Within DFT-r2SCAN, Al2La3 in Immm, no. 71 is found to have an average volume per atom of 29.3 Å3/atom. CuPF6 in Fm-3m, no. 225 was studied in r2SCAN shifted to the HSE06 gap, where its photon energy at which the direct absorption coefficient reaches 10 μm⁻¹ equals 7.10 eV, its α_dir(589 nm) equals 0.00 per μm and its ideal solar cell efficiency for a 0.5 μm thick absorber with direct absorption only equals 0.4 %. Within DFT-r2SCAN, ordered Mg7Hf0.5Zr0.5 in Pm, no. 6 is found to have a density of states at the Fermi level with spin-orbit coupling of 0.49 per eV per atom and a cohesive energy with SOC of 2.19 eV per atom. V2LuCs3O8 in P2_1/m, no. 11 was studied in DFT-r2SCAN, where its electron occupation of the 3d subshell per vanadium atom equals 3.0, its VBM-referenced center of mass of the occupied V 3d partial DOS equals -2.74 eV, its electron occupation of the 2p subshell per oxygen atom equals 4.9 and its VBM-referenced center of mass of the occupied O 2p partial DOS equals -1.67 eV. Within DFT-r2SCAN, TiZr3C2Se2 in P3m1, no. 156 (remark: metallic, and in good metals electrons carry most of the heat) is found to have a B/G of 1.43, a speed of longitudinal sound waves of 6.84 km s⁻¹, a shear-wave speed c_s of 4.11 km s⁻¹, an average acoustic velocity of 4.55 km s⁻¹, a Debye temperature (Θ_D) of 540 K and a κ_min of 1.3 W/(m·K). Within r2SCAN+rVV10, Al2CdTe2Se2 in P1, no. 1 is found to have a ΔH_f of -0.74 eV per atom. Within DFT-r2SCAN, Pd3Rh2Y in Cmmm, no. 65 is found to have a real part of the relative permittivity at 633 nm of -11 and an imaginary part of the dielectric function at 633 nm of 22. InAuBa3 in Fmmm, no. 69 was studied in DFT-r2SCAN, where its electron occupation of the 5p subshell per indium atom equals 3.1 and its mean energy of the filled indium 5p states measured from the Fermi level equals -1.00 eV.